{"compound": "Sc3Ti2GaCo6", "space_group": "No. 71", "method": "rev-vdW-DF2", "DOS near EF (about ±0.4 eV) [states/eV per atom]": 0.654, "spin polarization around the Fermi energy [%]": 19.76, "largest local magnetic moment (spin contribution) [Bohr magnetons]": 0.506}
{"compound": "VNb5N6", "space_group": "No. 155", "method": "SCAN", "DOS near EF (about ±0.4 eV) [states/eV per atom]": 0.151}
{"compound": "Ti8PbGe3", "space_group": "No. 44", "method": "r2SCAN", "DOS near EF (about ±0.4 eV) [states/eV per atom]": 0.741, "mixing enthalpy with respect to P63/mmc Ti2Ge and P63/mmc Ti2Pb [meV/atom]": 23.99}
{"compound": "Mg6NiPtPd4", "space_group": "No. 139", "system": "uniaxially strained by -0.8% along [001]", "method": "r²SCAN+SOC", "DOS near EF (about ±0.4 eV) [states/eV per atom]": 0.300}
{"compound": "ZnCdS2", "space_group": "No. 123", "method": "r2SCAN", "DOS near EF (about ±0.4 eV) [states/eV per atom]": 0.169, "highest Gamma-point phonon wavenumber of the calculated cell [cm-1]": 295.0}
{"compound": "Sc4AsS3", "space_group": "No. 139", "method": "optB86b-vdW", "DOS near EF (about ±0.4 eV) [states/eV per atom]": 0.492}
{"compound": "Ba3Sc2ZrO9", "space_group": "P-3m1", "system": "+4.5% biaxial strain in the (11-20) plane", "method": "HSEsol+SOC", "DOS near EF (about ±0.4 eV) [states/eV per atom]": 0.578, "elastic strain energy [meV/atom]": 40.65, "average in-plane stress (tensile positive) [GPa]": 9.108}
{"compound": "NbVC", "space_group": "No. 122", "method": "HSE06", "DOS near EF (about ±0.4 eV) [states/eV per atom]": 0.466}